DFT results

formula & symmetry & system & method & remark & result \\
\hline
Ag in place of one Si atom 1.5 Å below the Si-terminated CoSi2(111) surface & - & Ag relaxes off the site & RPBE on rescaled rev-vdW-DF2 geometries & the same calculation in rev-vdW-DF2 missed its lab check on pure metals; the thin clean slab is slightly more stable with its upper planes slid & substitutional formation energy E_form (Ag supplied by solid silver, Si removed to solid silicon) 1.28 eV; E_segr from a like site at 6.1 Å depth to this site (negative if exothermic) -0.92 eV \\
Be-doped tetragonal (P42/nmc) ZrO₂ with Be on 6.25% of cation sites and compensating vacancies on 3.12% of O sites & - & cell and ions relaxed to zero stress, single Zr₃₀Be₂O₆₂ SQS cell & DFT-r2SCAN & not checked against measurements & smallest pseudocubic lattice constant 5.080 Å; median of the three pseudocubic lattice parameters 5.087 Å; length of the longest pseudocubic cell edge 5.191 Å \\
a-SiO₂ with an OH site density of 4.1 sites/nm² & - & reaction [C6H4N3]* + MoO2Cl2 → Cl* + [C6H4N3]MoO2Cl at a full inhibitor layer of benzotriazole (bound by benzotriazole + OH* → C6H4N3* + H2O; 2.1 per nm²), less one molecule per cell,, 10 Pa gas pressure, 1.45 nm² cell & transition-state theory on HSE06-D3(BJ)//r²SCAN+rVV10 & not checked against measurements; an unconfirmed saddle; one patch of a glass that a learned potential made; the reference layer relaxed to a lower form; the separated products may be too high; the slab has a lower form; with estimated vibrations & log10 of net reaction events per site per second at 250 °C, disregarding competing reactions -7.1; log10 of net reaction events per site per second at 400 °C, disregarding competing reactions -5.6; log10 of net reaction events per site per second at 550 °C, disregarding competing reactions -4.6 \\
amorphous InGaZnO4 of low density (5.24 g/cm³) & - & In atom (bonded to 5 O at 2.08 to 2.25 Å), defect-free, quenched sample 7 & LAK on r²SCAN geometries & such values missed their lab check, which had only other elements; a learned potential made the glass & QCC C_Q for In-115 217 MHz \\
ordered Sc₀.₁₂₅Al₀.₈₇₅N & No. 8 & Sc-site Co (Co_{Sc}), ordered alloy, under the most favorable growth conditions for the defect, Δμ_Co = 0 eV and Δμ_Sc = -3.33 eV relative to the elemental phases & r²SCAN with HSE06 band edges & the host itself is unstable; the chemical potentials are unsure; not checked against measurements & charge-state +2 formation energy (EF at the VB maximum) -1.25 eV; charge-state +1 formation energy (EF at the VB maximum) -0.34 eV; charge-state 0 formation energy (EF at the VB maximum) 1.07 eV; charge-state -1 formation energy (EF at the VB maximum) 3.76 eV; charge-state -2 formation energy (EF at the VB maximum) 9.22 eV; formation energy (EF = Eg/2) 1.07 eV \\
iridium monosilicide & No. 62 & substrate-free layer, 0.83 nm thick, parallel to the (100) plane, [001] transport at 300 K, 9 atomic layers, two Si-terminated surfaces with an as-cut outer Si–Ir interlayer distance of 1.00 Å & PBEsol + non-self-consistent spin-orbit coupling on rescaled r²SCAN geometries & not checked against measurements & G_ball/W 6.20 G₀/nm; ballistic conductance per unit cross-sectional area 0.579 ×10¹⁵ S/m²; ballistic conductance per unit area relative to bulk 1.85; σ/σ_bulk (same constant τ) 1.81 \\
H₂ on the (0001) surface of ruthenium precovered with 2.0 CH₂CHCHCH₂ species per nm² & - & in-plane cell area 1.02 nm² & RPBE//rev-vdW-DF2 & the same calculation in rev-vdW-DF2 missed its lab check on clean surfaces; an adsorbed state may be short-lived & adsorption energy ΔE_ads (exothermic negative) -0.17 eV \\
sinoite (disilicon dinitride oxide) & - & C–C defect pair (C_{N}–C_{N}), charge +2, C1 symmetry, local vibrational mode: the 2nd highest of 2, mainly a stretch of Si-C, in a phonon gap & PBEsol at r²SCAN's lattice & its lab check passed, but had no case like this; the structure may be metastable in r2SCAN; may lie within the host's longitudinal optical band & harmonic wavenumber ν̃ 777 cm^-1 \\
bare W(110) & - & reaction Hf(NO3)4 → HfN4O12* (with its ring open) at a full inhibitor layer of aniline (bound by aniline → C6H6N* + ½ H2; 2.0 per nm²), 1.48 nm² cell, gas at 10 Pa & transition-state theory on rev-vdW-DF2//r²SCAN+rVV10 & not checked against measurements; from a constrained structure, not a true saddle; with estimated vibrations & log10 of the reactive sticking probability at 250 °C 0.0 \\
amorphous InGaZnO_x (In/Ga/Zn molar ratio 2/2/1) & - & O atom (bonded to 1 In, 1 Ga and 1 Zn at 1.86 to 2.09 Å), sample 2, generated by quenching, no defect introduced & DFT-r2SCAN & such values missed their lab check; a learned potential made the glass; the sign means little, as η is near 1 & C_Q(¹⁷O) -3.49 MHz; EFG asymmetry parameter η 0.94 \\
aqueous cleavage of the Si-O bond of Si(CH3)3-OSi(OH)3 (a cluster model of a silylated oxide or low-k film) by H3PO4 & - & microsolvated by 3 additional H2O, c(etchant) = 1 mol/L, direct path without an adduct & LC-ωPBE-D3(BJ)/SMD//B3LYP-D4 & this method missed its lab check & maximum Gibbs energy rise from the reactants or any minimum to a later transition state at 25 °C 106.0 kJ/mol; log10(k_Eyring/s⁻¹) per bond at 25 °C with 1 mol/L etchant -5.8 \\
pristine TiN(100) & - & reaction Mo(C6H6)2 → C12H11Mo* + H* (by C-H scission, on the surface's metal atoms) at a full inhibitor layer of acetic acid (bound by AcOH → C2H3O2* + ½ H2; 5.6 per nm²), A = 1.78 nm² per cell & rev-vdW-DF2//r²SCAN+rVV10 & not checked against measurements; a structure isn't fully relaxed; from a constrained structure, not a true saddle & apparent barrier (transition state vs. separated reactants) 4.31 eV; ΔETS, inhibited minus uninhibited surface, each at its best site 3.84 eV \\
amorphous InGaZnO_x (In/Ga/Zn molar ratio 2/1/1) & - & In atom (bonded to 5 O at 2.06 to 2.24 Å), sample 5, generated by quenching, no defect introduced & HSE06 on r²SCAN geometries & such values missed their lab check, which had only other elements; a learned potential made the glass & QCC C_Q for In-115 263 MHz \\
second transition state in the aqueous cleavage of the Si-Cl bond of SiCl2(OH)-Cl by water (helped by HF) & - & 3 further explicit waters, etchant at 1 mol/L, associative path; at this point: 2 H transfers & ωB97M-V/SMD//B3LYP-D4 & - & Wiberg index of the scissile Si–Cl bond to the leaving group 0.80; IAO-derived charge of the silicon center 1.44 e; net atomic charge of the leaving Cl from IAO population analysis -0.38 e \\
Pca2_1 HfO₂ (100) slab in vacuum (4 cation layers) & - & polar axis: c, surface substitution: one O by 2 F, substitutions per face: 2, cell area: 25 Å² & one-shot HSE06 on r²SCAN+rVV10 orbitals and geometries & not checked against measurements & surface formation energy (mean of both faces, relative to the crystal and free HF and H2O at 0 K) -1.07 J/m²; formation energy relative to bulk monoclinic P21/c and gas-phase HF and H₂O at 0 K -351.6 meV per cation; ΔE_bulk of the parent phase relative to the m-phase (P21/c) 71.9 meV per cation; reaction energy relative to the bare film per O replaced by 2 F, consuming HF and releasing H₂O (negative if favorable) -2.019 eV; ΔIP vs. bare film (bulk VBM reference, mean of both surfaces) 1.54 eV \\
gaseous CuCp(vtms) & - & vtms: vinyltrimethylsilane & PBE0-D3(BJ) & - & shortest Cu-C distance, centre to ligand 1.981 Å; longest Cu-C bond length, centre to ligand 2.203 Å; q(Cu) of the central atom, IAO 0.97 e; QTAIM atomic charge q(Cu) at the central atom 0.58 e \\
the gas-phase dissociative ionization e⁻ + CF3CH2OH → CF3CH2⁺ (rearranged) + OH + 2 e⁻ & - & parent molecule: 2,2,2-trifluoroethanol & CCSD(T)//ωB97X-D3(BJ) & - & thermochemical threshold at 0 K 13.05 eV \\
gas-phase reaction Al(CH3CH(CH2)CH3)2(CH3) → AlH(CH3CH(CH2)CH3)(CH3) + CH3C(CH2)CH3 & - & - & transition-state theory on ωB97M(2)//PBE0-D3(BJ) with Lindemann falloff & the same calculation in ωB97M-V missed its lab check on main-group rates & log10 of the rate constant in s⁻¹ at 300 °C in 100 Pa of N₂ 2.5 \\
gaseous CoBr & - & name: cobalt monobromide & ωB97M-V//ωB97X-D3(BJ) & not a one-electron transition, so may not be a spectrum's first strong band & change in cation energy upon geometry optimization from the neutral structure -0.03 eV \\
clean (111) facet of Cu & - & reaction [C4H4N]* + HfCp(NMe2)3 → NMe2* + [C4H4N]Hf(C5H5)(NMe2)2* (HfCp(NMe2)3 = (cyclopentadienyl)tris(dimethylamido)hafnium) at a full inhibitor layer of pyrrole (bound by pyrrole → C4H4N* + ½ H2; 4.0 per nm²), less one molecule per cell,, A = 1.48 nm² per cell & r²SCAN+rVV10 & not checked against measurements; a product has no bond to the surface, and might desorb & reaction energy before product desorption, relative to the separated reactants -1.02 eV \\
rutile TiO2 & - & (110) film strained 25% of the way to the lattice of MoO2, space group Imma, the ideal rutile cell's axes a ≤ b, single domain at 0 K and fixed strain & DFT (LDA) & the same calculation in r2SCAN+rVV10 missed its lab check; undoped rutile TiO2 comes out much too soft & large-signal out-of-plane permittivity over ±1 MV/cm 115; P_ind normal to the film (E = 1 MV/cm) 10.13 μC/cm²; out-of-plane energy storage density at 1 MV/cm 4.83 J/cm³ \\
RhCl(PF₃)₂* dissociation to Rh(PF₃)₂* + Cl* on H/Rh(111) with 5.1 H atoms/nm² & - & in-plane cell area 1.57 nm² & RPBE//rev-vdW-DF2 & the top lies below the separated reactants or products & saddle-point energy with respect to the gaseous reactant -1.44 eV; transition-state energy relative to that on the clean surface, both referenced to the gas phase 0.17 eV \\
SiGe:Sb (F-43m, N_Sb = 8.7×10²⁰ cm⁻³, 3.7% of Si sites) & - & non-SOC calculation, ordered alloy host at its undoped r2SCAN lattice constants, periodic neutral impurity array & TASK on r²SCAN geometries & not checked against measurements & L-valley energy relative to the conduction band minimum in the undoped host 0.541 eV; change in L-valley energy upon doping, measured from the conduction band edge -0.003 eV \\
antipolar orthorhombic (Pbca) ZrO2 with La on 6.25% of the cation sites, Ga on 6.25% of the cation sites and compensating vacancies on 3.12% of the O sites & - & stress-free, one quasi-random Zr28La2Ga2O62 cell & r²SCAN+rVV10 & - & effective coordination number of lanthanum 6.8; average length of bonds to La 2.413 Å; effective coordination number of zirconium 6.5; average length of bonds to Zr 2.141 Å; effective coordination number of gallium 5.4; average length of bonds to Ga 1.991 Å \\